When the reaction Cu(acac)2(g) + Si2H6(g) → Cu(s) + 2 SiH3OC(CH3)(CHC(CH3)(O))(g) (acac: acetylacetonate) is calculated with rev-vdW-DF2 (remark: this method missed its lab check, putting depositions too far uphill), the ZPE-uncorrected reaction energy (electronic energies only) is -1.68 eV, the reaction free energy at 200 °C with each gas at 1 bar is -1.61 eV, the reaction free energy at 300 °C with each gas at 1 bar is -1.61 eV and the reaction free energy at 400 °C with each gas at 1 bar is -1.60 eV.

We ran PBEsol on rescaled r2SCAN geometries on the V_Ni–F complex in cubic NiSi2 (nickel disilicide) [Fm-3m, #225] (CN = 2 (Si) around F, one Si moved to an Ni site, incl. vacancy formation, μ(F) from HF with H2 released, μ(Ni) from pure Ni) (remark: not checked against measurements) and found that its dissolution energy neglecting zero-point vibrations is 4.27 eV and its impurity solution energy after r2SCAN zero-point correction is 4.22 eV.

We ran harmonic transition-state theory on optB88-vdW//rev-vdW-DF2 on the splitting of surface-bound SiClN(CH3)2 into surface-bound N(CH3)2 and SiCl on the Si-terminated (210) face of HfSi (b shortest, a longest) (remark: the same calculation in rev-vdW-DF2 missed its lab check on barriers) and found that its log10 of the forward rate constant in s⁻¹ at 200 °C is 5.1, its log10 of the forward rate constant in s⁻¹ at 300 °C is 6.6, its log10 of the forward rate constant in s⁻¹ at 400 °C is 7.7 and its base-10 logarithm of the per-site reverse rate constant in s⁻¹ at 300 °C and unit coverages is 8.6.

When Ba on Al's site in zinc-blende AlP [F-43m] (with the pure elements as reservoirs) is calculated with hybrid DFT (HSE06) (remark: not converged with the cell's size; not checked against measurements), the formation energy E_f of the defect with charge +1 for a Fermi level at the top of the valence band is 1.93 eV.

We ran DFT (r2SCAN) on an O atom (bonded to 2 In and 2 Zn; 3.67 Å from the defect) at an O vacancy (charge 0; the missing O was bonded to 1 In and 3 Zn; nearest metals Zn at 1.7 Å, In at 1.8 Å, Zn at 2.1 Å, Zn at 2.2 Å and Zn at 3.2 Å) in amorphous indium-zinc oxide (1:5 In:Zn) (remark: such values missed their lab check; a learned potential made the glass; includes a lasting rearrangement of the glass) and found that its ¹⁷O quadrupole coupling constant (C_Q) is 3.63 MHz and its quadrupole asymmetry parameter η is 0.72.

When F on O's site in amorphous Ga-Zn oxide (Ga:Zn = 5:1) (at an O site originally bonded to Ga at 1.81 Å, Ga at 1.92 Å, Zn at 2.02 Å) is calculated with HSE06 (relaxed in HSE06) (remark: a learned potential made the glass; not checked against measurements; one site in one model), the O vacancy filling energy relative to ½F2 (q = 0 empty, q = +1 filled, EF at the CBM, negative if exothermic) is -3.68 eV and the O vacancy filling energy relative to ½F2 (q = +2 empty, q = +1 filled, EF at the CBM, negative if exothermic) is -5.12 eV.

When 2H-MoS2 (P63/mmc) substitutionally doped with nitrogen to 5.8×10²⁰ cm⁻³ (1.56% of the sulfur sites) (non-SOC calculation, bulk layered phase, ordered array of charge-neutral dopants, undoped lattice constants from r2SCAN+rVV10) is calculated with TASK on r2SCAN+rVV10 geometries (remark: not checked against measurements), the doping shift ΔEv of the lowest-energy component of the split VB edge is -0.604 eV, the spectral weight of the lowest sublevel of the split valence band edge is 14 %, the doping-induced shift of the second-lowest sublevel of the split valence band edge is 0.140 eV and the spectral weight of the second-lowest VBM-derived level is 84 %.

We ran LAK on r2SCAN geometries on a Zn atom (bonded to 3 O; to 4 O without the defect; 1.64 Å from the defect) at an O vacancy (charge 0; the missing O was bonded to 2 In and 1 Zn; nearest metals In at 1.6 Å, Zn at 1.6 Å, In at 2.1 Å, Zn at 2.9 Å and Zn at 3.2 Å) in amorphous indium-zinc oxide (1:2 In:Zn) (remark: such values missed their lab check; a learned potential made the glass) and found that its C_Q(⁶⁷Zn) is -10.9 MHz.

We ran LAK with a full core hole on r2SCAN geometries on an O atom (neighbours Ga at 1.82 Å (which has 4 O), Ga at 1.85 Å (4 O), In at 2.15 Å (5 O); 3.75 Å from the defect) at an O vacancy (charge +2; the missing O was bonded to 1 In, 1 Ga and 2 Zn; nearest metals Zn at 1.9 Å, Ga at 2.2 Å, In at 2.6 Å, Zn at 2.7 Å and Zn at 3.0 Å) in low-density amorphous InGaZnO4 (4.75 g/cm³) (1 eV line broadening, absolute energy scale set by the measured peak of ZnO) (remark: such values missed their lab check; a learned potential made the glass; includes a lasting rearrangement of the glass) and found that its 5th peak energy in O K-XANES (of 5 peaks) is 547.0 eV.

When the recoil ejection of Br from the surface of initially bare Si(100), with buckled dimers (p(2×2)), then modified (added Br: 8.5 per nm²) (kick along the outward normal to the Br atom, which has 1 Br-Si bond to the surface and is outermost, 1.18 nm² cell at 0 K, one trajectory after a recoil of 3.668 eV, the departing fragment being the kicked atoms with any ligands that hung on them, less any that have broken away) is calculated with r2SCAN molecular dynamics, the kinetic energy of the departing fragment along the surface normal at t = 356.63 fs is 0.10 eV and the kinetic energy of the departing fragment along the surface normal at t = 436.13 fs is 0.09 eV.

We ran PBEsol on HSE06 geometries on Be(Si) in beta-silicon carbide (3C structure, defect charge -1, electron spin 1/2, nearly C3v-symmetric) and found that its summed spin population Σρ(Be) is 0.05 electrons, its summed spin population Σρ(C) is 0.87 electrons and its summed spin population Σρ(Si) is 0.08 electrons.

When C(As)-Si(Al) in AlAs (aluminum arsenide) (q = 0) is calculated with DFT (r2SCAN) (remark: such values missed their lab check, which had only other elements; one k-point can split like atoms by about 0.3 eV), the Al 2p core-electron binding energy shift ΔCEBE referenced to defect-free bulk (initial-state model, mean of 3 atoms at a distance of 2.6 Å from the defect centre) is 0.12 eV, the Al 2p core-electron binding energy shift ΔCEBE referenced to defect-free bulk (initial-state model, mean of 3 atoms at a distance of 5.1 Å from the defect centre) is 0.17 eV and the Al 2p core-electron binding energy shift ΔCEBE referenced to defect-free bulk (initial-state model, mean of 2 atoms at a distance of 5.6 Å from the defect centre) is -0.12 eV.

We ran DFT (LDA) on perovskite SrTiO3:Na,Nb (2 Na_Sr + 2 Nb_Ti per 8 f.u.) (single SQS realization, lattice and atoms fully relaxed at zero pressure, Cm, axes apc ≤ bpc ≤ cpc) (remark: the same calculation in PBEsol on the r2SCAN+rVV10 structure missed its lab check; functionals give different space groups) and found that its optical dielectric constant along the a axis is 6.03, its ε^∞_bb is 6.10 and its high-frequency dielectric constant along c is 6.10.

When an H atom (of a hydroxyl; nearest O at 1.002 and 1.54 Å; its O has Ga at 1.90 Å (which has 5 O), Zn at 1.95 Å (4 O), In at 2.65 Å (6 O)) at interstitial H (charge -1; as a hydroxyl; nearest metals Ga at 2.4 Å, Ga at 2.5 Å, Zn at 2.5 Å, In at 2.7 Å and In at 2.7 Å) in a-InGaZnO (In:Ga:Zn = 3:2:1) is calculated with HSE06 on r2SCAN geometries (remark: such values missed their lab check, which had only other elements; a learned potential made the glass; it may ionize in a larger cell; metals trap two of the electrons, and in HSE06 such forms are almost never as stable as charge +1), the ²H quadrupolar coupling constant (C_Q) is 0.179 MHz and the quadrupole asymmetry parameter η is 0.12.

We ran rev-vdW-DF2 on Ru(hfac)2(CO)2 adsorbed on Ru(0001) precovered with 3.8 NH per nm² (1.59 nm² cell, hfac: hexafluoroacetylacetonate) and found that its length of the longest C-C bond within the adsorbed species is 1.54 Å and its d_max(C-F) within the adsorbate is 1.39 Å.

We ran PBE0-D3(BJ)//ωB97X-D3(BJ) on the gas-phase protolysis Ru(CH2CHCH2)2(cod) + N2H4 → Ru(CH2CHCH2)(NH2NH)(cod) + CH3CHCH2 (cod: 1,5-cyclooctadiene) (remark: the same calculation in ωB97M-V missed its lab check on activation energies; a far lower saddle may exist) and found that its singlet TS enthalpy relative to isolated reactants (T = 298 K) is 80.8 kJ/mol.

When S diffusion along the coincidence interface of Cu(111) with O-terminated α-quartz SiO2(0001) (commensurate 4:1 interface supercell, rotated 0°, SiO2 strained 2.8%/2.8%) is calculated with DFT (PBEsol) (remark: the same calculation in r2SCAN missed its lab check; an idealized interface; may depend on the cell's width), the activation energy in the easiest direction minus the bulk value is -0.29 eV and the activation enthalpy of s·δ·Dgb relative to volume diffusion, lowest-energy direction is -1.49 eV.

We ran ωB97M-V/SMD//B3LYP-D4 on the cleavage of the Zr–O bond by HF in water for the Zr(OH)3-OZr(OH)3 cluster model of ZrO2 (1 M etchant, 6 extra explicit solvent waters, competing path to the lowest found, bond from metal to incoming group forms first) (remark: this method missed its lab check; the vibrations don't confirm a saddle; the metal has fewer neighbors than in many solids, so may react far more easily than its film; the metal may hold too few waters; ωB97M-V's barriers on metals are below measured ones; forms with a further bridge, which can be much lower, were left out) and found that its free energy of activation ΔG_act (25 °C, max. rise from reactants or any prior minimum) is 46.4 kJ/mol.

We ran DFT (r2SCAN) on an ordered alloy with Cl substituting for 1 of 8 N atoms in TiN (titanium nitride) [Fm-3m, #225] (neutral Ti8N7Cl cell of symmetry Fm-3m, in tension along [100], other stresses relaxed) and found that its ε_trans along [010] at ε_axial = +15% is -2.3 %, its ε_trans along [010] at ε_axial = +17.5% is -2.6 %, its ε_trans along [010] at ε_axial = +20% is -2.8 % and its ε_trans along [010] at ε_axial = +22.5% is -3.1 %.

We ran RPBE//rev-vdW-DF2 on the reaction CH3CCH* → CH3CC* + H* on Al/Cu-terminated θ-CuAl2(101) (remark: not checked against measurements) and found that its reaction energy with each species adsorbed separately is 0.95 eV.

We ran r2SCAN on HSE06 geometries on Li(Ga)-S(N) in GaN (gallium nitride) (charge 0, spin 1/2, about Cs symmetry, nucleus: S with 3 Ga at 2.23 to 2.25 Å and 1 Li at 2.25 Å, part of the defect, 3.19 Å from the atom with the most spin) (remark: the isotropic part lacks core polarization) and found that its ³³S Fermi contact hyperfine coupling is 10.3 MHz and its anisotropic ³³S hyperfine parameter b (A∥ = a + 2b) is 3.71 MHz.

We ran HSE06 on r2SCAN geometries on an O atom (bonded to 1 Ga and 3 Zn; 3.02 Å from the defect) at interstitial H (charge +1; as a hydroxyl; nearest metals Zn at 2.4 Å, Ga at 2.4 Å, Zn at 2.5 Å, Zn at 2.7 Å and Ga at 2.9 Å) in amorphous Ga-Zn oxide (Ga:Zn = 1:2) (remark: such values missed their lab check; a learned potential made the glass; the sign means little, as η is near 1) and found that its ¹⁷O quadrupole coupling constant (C_Q) is -2.65 MHz.

When near-interfacial arsenic vacancy in the HfO2/GaAs(110) system (GaAs side of interface 1 (upper (110) face, against HfO2), 3.1 Å deep, coordinated by 4 Ga) is calculated with TASK (remark: one site in one model; a metastable level in HSE06; the defect moves or rebonds away from this site; the same calculation in HSE06 missed its lab check), the Fermi level position above the GaAs VBM where the stable charge state changes between +1 and 0 is 0.72 eV, the Fermi level position above the GaAs VBM where the stable charge state changes between 0 and -1 is 0.31 eV and the Fermi level position above the GaAs VBM where the stable charge state changes between -1 and -2 is 1.44 eV.

When V_O + F near the interface of a-La2O3 on a-SiO2 (0.5 Å into the a-La2O3 from interface 1) is calculated with DFT (r2SCAN) (remark: one site in one model; not checked against measurements), the binding energy with respect to atomic F (positive = exothermic binding), q = +1 → +1 is 6.86 eV and the detachment energy of fluorine as a free atom when the Fermi level lies at midgap of amorphous La2O3 is 6.59 eV.

We ran r2SCAN with half a core hole on an O atom (of a hydroxyl; neighbours Ga at 2.01 Å (which has 5 O), Ga at 2.12 Å (6 O), In at 2.26 Å (5 O); H at 0.989 Å; 0.99 Å from the defect) at interstitial H (charge +1; as a hydroxyl; nearest metals Ga at 2.4 Å, Ga at 2.5 Å, Ga at 2.6 Å, Ga at 2.6 Å and In at 2.7 Å) in a-InGaZnO (In:Ga:Zn = 1:4:1) (1 eV line broadening, absolute energy scale set by the measured peak of ZnO) (remark: not checked against measurements; a learned potential made the glass) and found that its O K-edge σ_abs at peak 1 of 3 is 1.04 Mb, its O K-edge absorption cross section at the 2nd of 3 peaks is 1.11 Mb and its O K-edge absorption cross section at the 3rd of 3 peaks is 1.22 Mb.

We ran DD-r2SCAN on Ir(Ga) in GaP (gallium phosphide) (overall spin moment 1 μB when the defect charge is +1, 0 μB when it is 0) (remark: the spin is unsure; a lower electronic state was found; such values missed their lab check) and found that its Franck–Condon energy EFC in final charge state +1, from the ground-state geometry of initial charge state 0 is 0.25 eV, its electron–phonon coupling strength (Huang–Rhys factor) in charge state +1, from the geometry of charge state 0 is 23, its effective phonon energy ħΩ in charge state +1, along the +1/0 configuration coordinate is 10 meV, its Franck–Condon energy EFC in final charge state 0, from the ground-state geometry of initial charge state +1 is 0.24 eV, its electron–phonon coupling strength (Huang–Rhys factor) in charge state 0, from the geometry of charge state +1 is 16 and its effective phonon energy ħΩ in charge state 0, along the +1/0 configuration coordinate is 14 meV.

We ran r2SCAN+rVV10 on the reaction Ga(C2H5)3(g) + H* → Ga(C2H5)2* + C2H6(g) (exchange with a surface group; the molecule's C atom bonds to the surface group's H atom, and the rest of the molecule stays on the surface) at a surface N adatom on H-covered AlN(0001)-2×2 with N adatoms (1.00 nm² cell) (remark: not checked against measurements; a higher saddle may lie on the way; a lower path may exist; the saddle covers only a later part of the step) and found that its Ea from the start of the path is 1.40 eV and its ETS − E(separated reactants) is -0.91 eV.

When Ti on Ga's site next to a vacancy of O in beta-Ga2O3 [C2/m] (on the Ga site with 6 O neighbours at a mean 2.00 Å and the O site with 3 Ga neighbours at a mean 1.87 Å, net spin 1 μB at charge +2 and 0 μB at charge +1, in a metastable form at charge +2) is calculated with hybrid DFT (HSE06) (remark: one charge is never the lowest (negative U); the pair isn't bound at some charges; the host also self-traps holes; such energies were too low in their lab check), the vertical emission energy for radiative hole capture at charge state +1 is 0.38 eV and the vertical photoionization energy for hole emission from charge state +2 is 3.05 eV.

We ran HSE06 on r2SCAN geometries on a Ga atom (bonded to 5 O; 3.96 Å from the defect) at an O vacancy holding two H (charge 0; as two H on metals; the missing O was bonded to 2 In and 2 Ga; nearest metals In at 1.9 Å, Ga at 2.1 Å, In at 2.1 Å, Ga at 2.9 Å and Ga at 3.4 Å) in amorphous In-Ga oxide (In:Ga = 2:1) (remark: such values missed their lab check; a learned potential made the glass; includes a lasting rearrangement of the glass) and found that its gallium-71 quadrupolar coupling C_Q is -12.9 MHz.

We ran DFT (r2SCAN) on an O atom (bonded to 1 Ga and 2 Zn; 2.75 Å from the defect) at an O vacancy holding one H (charge -1; as H on metal; the missing O was bonded to 4 Zn; nearest metals Zn at 1.6 Å, Zn at 1.8 Å, Zn at 2.1 Å, Zn at 2.3 Å and Zn at 3.1 Å) in amorphous gallium-zinc oxide (1:5 Ga:Zn) (remark: such values missed their lab check; a learned potential made the glass; it may ionize in a larger cell; metals trap two of the electrons, and in HSE06 such forms are almost never as stable as charge +1; the sign means little, as η is near 1) and found that its ¹⁷O quadrupole coupling constant (C_Q) is 3.43 MHz and its quadrupole asymmetry parameter η is 0.91.

We ran optB88-vdW//rev-vdW-DF2 on H2 adsorbed on (110)-oriented, Al/Co-terminated CoAl after prior adsorption of 7.7 CH3 per nm² (surface cell area 0.91 nm²) (remark: the same calculation in rev-vdW-DF2 missed its lab check on clean surfaces; it may split as it lands) and found that its adsorption energy (negative values indicate binding) is -0.09 eV.

We ran RPBE on r2SCAN geometries on vacancy-mediated Pt diffusion in hexagonal NbN (niobium nitride) [P-6m2, #187] (N-site substitutional–vacancy pair, vacancy also on the N site) (remark: not checked against measurements) and found that its solute–vacancy binding enthalpy at 0 K (positive when the pair is bound) is 0.80 eV.